LDA run on V5P3 [P63/mcm] finished: density of electronic states g(E) within roughly 0.4 eV on either side of the Fermi level = 0.908 states/eV per atom
HSE run on cubic Ni₄AgIn intermetallic [#216], neutral antisite Ag on the In sublattice (AgIn), periodic cell with 24 atoms finished: density of electronic states g(E) within roughly 0.4 eV on either side of the Fermi level = 0.443 states/eV per atom, spin polarization near the Fermi level = -37.86 %, largest single-site spin moment (m_max) = 0.680 μ_B
r²SCAN run on Hf4Zr2C3N3 [Pmm2] finished: density of electronic states g(E) within roughly 0.4 eV on either side of the Fermi level = 0.236 states/eV per atom
GGA-PBEsol run on hexagonal ZrPtSi (zirconium platinum silicide) [#186], Cu replacing Pt (CuPt), 1 of 12 replaced finished: density of electronic states g(E) within roughly 0.4 eV on either side of the Fermi level = 0.307 states/eV per atom
HSE run on tetragonal Hf₅Zr₂N₇ (hafnium zirconium nitride) [#139], Pb replacing Hf (PbHf) (site 1 of 3), 20% Pb-doped finished: density of electronic states g(E) within roughly 0.4 eV on either side of the Fermi level = 0.195 states/eV per atom
r²SCAN run on SrCu2O3 [Pmmn], Br substituting for O (6-fold site), 1 in 24 finished: density of electronic states g(E) within roughly 0.4 eV on either side of the Fermi level = 0.309 states/eV per atom
r2SCAN+SOC run on tetragonal MoW₃Ge₄Si₄ [#99] finished: density of electronic states g(E) within roughly 0.4 eV on either side of the Fermi level = 0.164 states/eV per atom
GGA-PBEsol run on Nb6FeRh [Pm-3], neutral Fe vacancy, 32-atom cell finished: density of electronic states g(E) within roughly 0.4 eV on either side of the Fermi level = 0.979 states/eV per atom
SG4 run on δ-MoN [P63mc], Ir substituting for Mo (site 1 of 2), 4.17% Ir finished: density of electronic states g(E) within roughly 0.4 eV on either side of the Fermi level = 0.404 states/eV per atom
r2SCAN+rVV10 run on orthorhombic W₂Mo₂Ir₃Pt intermetallic [#25], neutral vacant W site (VW), periodic cell with 32 atoms finished: density of electronic states g(E) within roughly 0.4 eV on either side of the Fermi level = 0.659 states/eV per atom
HSE run on pyrite-type palladium diselenide, Nb replacing Pd (NbPd), 1 of 8 replaced finished: density of electronic states g(E) within roughly 0.4 eV on either side of the Fermi level = 0.468 states/eV per atom
MS0 run on Heusler TiCo2Al [Fm-3m], Pt substituting for Ti, 1 in 8 finished: density of electronic states g(E) within roughly 0.4 eV on either side of the Fermi level = 0.343 states/eV per atom, spin polarization near the Fermi level = 50.64 %, net spin magnetisation per cell = 10.2 μ_B, largest single-site spin moment (m_max) = 1.136 μ_B
r²SCAN run on trigonal PtNi₃Cu₂Al₄ intermetallic [#156], Cd replacing Al (CdAl) (next to 3 Al, 2 Ni and 3 Pt), 1 of 16 replaced finished: density of electronic states g(E) within roughly 0.4 eV on either side of the Fermi level = 0.470 states/eV per atom
GGA-PBEsol run on Sr2MgZn [P4/mmm], Li substituting for Zn, 10% Li finished: density of electronic states g(E) within roughly 0.4 eV on either side of the Fermi level = 0.791 states/eV per atom
MS-PBEl run on tetragonal Ti₄CrGa₃ intermetallic [#139] finished: density of electronic states g(E) within roughly 0.4 eV on either side of the Fermi level = 0.743 states/eV per atom
LDA run on ScInMnMoO6 [R3] finished: density of electronic states g(E) within roughly 0.4 eV on either side of the Fermi level = 0.426 states/eV per atom, spin polarization near the Fermi level = 35.49 %, largest single-site spin moment (m_max) = 4.130 μ_B
r2SCAN+SOC run on Ti3TaWC5 [R3m], neutral Ti-on-Ta antisite, 40-atom cell finished: density of electronic states g(E) within roughly 0.4 eV on either side of the Fermi level = 0.281 states/eV per atom
GGA-PBEsol run on tetragonal TaNbRu₅Co intermetallic [#123] finished: density of electronic states g(E) within roughly 0.4 eV on either side of the Fermi level = 1.104 states/eV per atom
HSE run on orthorhombic NbNiB₂ (niobium nickel boride) [#62], Al replacing Ni (AlNi), 25% Al-doped finished: density of electronic states g(E) within roughly 0.4 eV on either side of the Fermi level = 0.206 states/eV per atom
r²SCAN run on tetragonal ZrIn₃ intermetallic [#139], neutral H in an interstitial position (Hᵢ), periodic cell with 36 atoms finished: density of electronic states g(E) within roughly 0.4 eV on either side of the Fermi level = 0.321 states/eV per atom
LDA run on hexagonal LaCo₂ intermetallic [#191], Ce replacing La (CeLa), 1 of 8 replaced finished: density of electronic states g(E) within roughly 0.4 eV on either side of the Fermi level = 1.289 states/eV per atom, spin polarization near the Fermi level = -46.62 %, net spin magnetisation per cell = 8.491 μ_B, largest single-site spin moment (m_max) = 0.655 μ_B
LDA run on orthorhombic CoB (cobalt monoboride) [#63] finished: density of electronic states g(E) within roughly 0.4 eV on either side of the Fermi level = 0.457 states/eV per atom
r²SCAN run on tetragonal Ni₄La₂GeP₃ [#99], neutral antisite P on the Ni sublattice (PNi) (next to 2 Ge and 2 P), periodic cell with 30 atoms finished: density of electronic states g(E) within roughly 0.4 eV on either side of the Fermi level = 0.432 states/eV per atom
vdW-DF3-opt2 run on orthorhombic VRh₂Pt intermetallic [#40], neutral vacant Rh site (Va_Rh) (next to 2 Pt, 6 Rh and 4 V), periodic cell with 32 atoms finished: density of electronic states g(E) within roughly 0.4 eV on either side of the Fermi level = 0.854 states/eV per atom